compound  space group  functional  result
tetragonal YNi2B2C  I4/mmm  vdW-DF-cx  total magnetic moment per atom 0.00 Bohr magnetons per atom
monoclinic CsH2PO4  P2_1/m  r2SCAN+D3  bulk modulus B 26 GPa